orthorhombic Pca2_1 Hf0.5Zr0.5O2 with Al and Ce on 6.25% and 3.12% of the cation sites and compensating V_O on 1.56% of the O sites, cell and ions relaxed to zero stress, single Zr15Hf14Al2CeO63 SQS cell by LDA -> mean static relative permittivity at constant strain 25.6, static dielectric tensor component ε_11 at fixed strain, with 1 along the long axis a 20.9, static relative permittivity ε_r along the b axis at constant strain 27.1, static dielectric constant along the polar c axis at fixed strain 28.7